DFT results

compound; symmetry; method; result
Y5Pd4Pt; P4/mmm; r2SCAN; Fermi-level DOS including spin-orbit effects 0.53 per eV per atom
tetragonal Al2ZrHf2; P4/mbm, tetragonal; r2SCAN; "Fermi-level DOS including spin-orbit effects 0.93 per eV per atom; cohesive energy per atom with spin-orbit coupling (SOC) 5.34 eV atom⁻¹"
rhombohedral TiNp3Na4S8; R-3m, rhombohedral; r2SCAN; Fermi-level DOS including spin-orbit effects 0.18 per eV per atom
tetragonal Al2U3Si3; I4cm, tetragonal; r2SCAN; Fermi-level DOS including spin-orbit effects 0.79 per eV per atom
tetragonal AuPt2Ti3; P4/mmm, tetragonal; r2SCAN; Fermi-level DOS including spin-orbit effects 0.69 per eV per atom
cubic GaIrZrMg; F-43m, cubic; r2SCAN; Fermi-level DOS including spin-orbit effects 0.34 per eV per atom
Sr2CdZn4Sn3; P-4m2; r2SCAN; Fermi-level DOS including spin-orbit effects 0.28 per eV per atom
tetragonal Cu4Nb4TaSi4; I4/m, tetragonal; r2SCAN; "Fermi-level DOS including spin-orbit effects 0.28 per eV per atom; cohesive energy per atom with spin-orbit coupling (SOC) 5.71 eV atom⁻¹"